First-principles data

Q: What does GGA-PBEsol give for hexagonal AlPtZr [P-62m] (r2SCAN structure)?
A: The mean Fermi velocity vF is 3.28 ×10⁵ m/s.

Task: estimate the CCSD(T)//ωB97X-D3(BJ) result for the gas-phase dissociative ionization e⁻ + AlH(OEt) → Al(OEt) + H⁺ + 2 e⁻ (remark: not checked against measurements).
Answer: thermodynamic threshold energy at 0 K 15.02 eV

Task: estimate the r2SCAN+rVV10//rev-vdW-DF2 result for O-precovered Ir(111) (9.7 O per nm²) with adsorbed H2 (1.03 nm² cell) (remark: the same calculation in rev-vdW-DF2 missed its lab check on clean surfaces; the search may have missed a lower arrangement of the layer).
Answer: energy of adsorption (negative = exothermic) -0.08 eV and adsorption energy penalty vs. the clean surface (positive = weaker binding) -0.02 eV

Task: estimate the rev-vdW-DF2 result for the band of the C-C stretch of CH bonded to two C and Hf (mixed with the rock of CH3 bonded to N; skeletal bend at Hf bonded to five C, two N and O; the lower in wavenumber of 2 such; one mode per cell) at the reacting site before the step O-Hf(C5H5)(NMe2)2* → O-HfH(C5H5)(NMe2)* + MeN=CH2 (earlier: HfCp(NMe2)3 binds at O-H and loses NMe2 as HNMe2) on OH-terminated α-cristobalite SiO2(101) with 4.9 single Si-OH groups per nm² (1.6 nm² cell).
Answer: mean bond length ⟨r⟩ of the stretching bonds 1.421 Å

Task: estimate the harmonic transition-state theory on r2SCAN+rVV10//rev-vdW-DF2 result for the surface reaction Si2Cl6(a) → SiCl2SiCl3(a) + Cl(a) on the Si termination of hexagonal MoSi2(10-11) (remark: the same calculation in rev-vdW-DF2 missed its lab check on barriers).
Answer: log10(k1/s⁻¹), forward step, T = 200 °C 4.4, log10(k1/s⁻¹), forward step, T = 300 °C 5.8, log10(k1/s⁻¹), forward step, T = 400 °C 6.7, lg(k_rev/s⁻¹) at 300 °C, site-normalised, unit coverages -2.3 and log10 of the reaction probability per gas-surface collision at 300 °C -6.7

Task: estimate the scalar-relativistic r2SCAN result for an isolated pair of neutral O and Ga atoms (lowest electronic state found, spin-unrestricted).
Answer: ⟨S²⟩(R = 1.5 Å) 0.76

Task: estimate the B2GP-PLYP-D3(BJ)//ωB97X-D3(BJ) result for gaseous Mo(tBu)Cl5 (name: (tert-butyl)pentachloromolybdenum) (remark: not checked against measurements; spin-contaminated; the neutral has a lower form).
Answer: electron affinity (vertical) 3.21 eV

Task: estimate the r²SCAN result for an In atom (with a share of the trapped electrons; neighbours O at 2.11, 2.15 and 2.17 Å; nearest metal Ga at 2.61 Å; 3.44 Å from the defect) at an O vacancy holding one H (charge -1; as H on metal; the missing O was bonded to 2 Ga and 1 Zn; nearest metals Ga at 1.7 Å, Ga at 1.8 Å, Zn at 3.1 Å, Zn at 3.3 Å and In at 3.4 Å) in amorphous InGaZnO4 of low density (5.24 g/cm³) (remark: a learned potential made the glass; metals trap two of the electrons, and in HSE06 such forms are almost never as stable as charge +1).
Answer: change in s-orbital occupation in the atomic sphere relative to the same atom in the defect-free structure 0.12

Task: estimate the DD-PBE0 on HSE06 geometries result for a C_Al-O_i pair in alpha-aluminum(III) oxide [R-3c] (charge +2, spin 1/2, about C1 symmetry, nucleus: Al with 6 O at 1.82 to 2.00 Å, 1.92 Å from the atom with the most spin) (remark: the sign means little, as η is near 1).
Answer: ²⁷Al CQ -3.34 MHz

Q: What does harmonic transition-state theory on r2SCAN+rVV10//rev-vdW-DF2 give for the reaction Ta(N(CH3)2)2N* → Ta(N(CH3)2)2* + N* on N-terminated ε-TaN(10-11) (remark: the same calculation in rev-vdW-DF2 missed its lab check on barriers; the saddle has no imaginary mode on a rigid slab)?
A: The log10(k1/s⁻¹), forward step, T = 200 °C is -5.5, the log10(k1/s⁻¹), forward step, T = 300 °C is -2.2, the log10(k1/s⁻¹), forward step, T = 400 °C is 0.1 and the lg(k_rev/s⁻¹) at 300 °C, site-normalised, unit coverages is 9.2.

Task: estimate the r2SCAN+rVV10 result for MoO2Br2 adsorbed on Cu2O(100) with 5.6 bridging OH/nm² (model of native copper oxide) (1.43 nm² cell) (remark: an electron probably moves on adsorption).
Answer: dipole moment change per cell upon adsorption (positive end outward = positive) -0.58 e Å, ΔZPE for adsorption 0.01 eV and harmonic entropy change of adsorption, ΔS_ads(250 °C, 1 bar) -187 J/(mol K)

Task: estimate the rev-vdW-DF2 result for SiH3Cl/W(110), clean surface (coverage 0.88 per nm², reacted: split into SiH3 (on W) and Cl (on W), 1 Si-Cl bond opened) (remark: the same calculation in r2SCAN+rVV10 missed its lab check; other products may be lower).
Answer: reactive adsorption energy from the gas (negative if exothermic) -3.41 eV

Task: estimate the GGA-PBEsol result for diffusion of the Ru self-interstitial in bulk RuAl (remark: the same calculation in r2SCAN missed its lab check).
Answer: barrier to migration 0.07 eV

Q: What does PBEsol on HSE06 geometries give for Si on N's site next to a vacancy of N in β-Si3N4 [P63/m] (charge -1, spin 1/2, on the N site with 3 Si at a mean 1.74 Å and the N site with 3 Si at a mean 1.74 Å, about C1 symmetry, nucleus: Si with 3 N at 1.74 to 1.78 Å and 1 Si at 2.21 Å, 4.73 Å from the atom with the most spin) (remark: this charge is never the stable one)?
A: The site spin magnetisation (Voronoi-cell integration) is 0.100 electrons.

Q: What does r2SCAN+rVV10 give for the reaction Si-O + H2S → Si-SH + H-O of one molecule with one Si-O bond in organosilicate glass (SiCOH) with two methyl groups to three Si (modelled as Si27C18O45H54) (at one 1.62 Å bond picked as typical, with the attacked Si bonded to 3 O and 1 C, and the leaving O to 2 Si at an angle of 150° to the bond) (remark: this method missed its lab check on reaction energies; the glass is a bond-switching model)?
A: The ΔGr (T = 25 °C, pi = 1 bar for every gas) is 1.51 eV, the ΔGr (T = 400 °C, pi = 1 bar for every gas) is 2.10 eV and the ΔGr (T = 900 °C, pi = 1 bar for every gas) is 2.85 eV.

Q: What does r2SCAN+rVV10 give for the reaction SiHCl* → SiH* + Cl* (decomposition of an adsorbed fragment; the group's Cl moves to a surface Ge atom that is three or more bonds from its site) bridging neighbouring atoms of two dimers in one row (Ge and Ge) on Ge-terminated Si(001)-(2×1), clean apart from the reaction site, with Ge as the top atomic layer (2.36 nm² cell) (remark: a state with two lone dangling bonds may have a lower, spin-polarized form)?
A: The d_Cl-Ge (new bond, final state) is 2.22 Å.